According to r2SCAN on r2SCAN+rVV10 geometries, a C atom (in C3H7AlO; bonded to H, O and 2 C) of the adsorbed product of the step O-AlMe(OiPr)* + H → O-Al(OiPr)* + CH4 (earlier: AlMe2(OiPr) monomer binds at O-H and loses Me as CH4) on OH-terminated α-cristobalite SiO2(101) bearing 4.9 single Si–OH groups per square nanometer (surface coverage 0.61 nm⁻²) (remark: the product may have lower forms) has a ground-state q_Bader(C) of 0.54 e, a Bader charge on C in the core-hole state, including the charge of the hole of -0.56 e and a Bader electrons gained by the adsorbate upon core-hole creation (overestimates the charge transfer) of 0.10.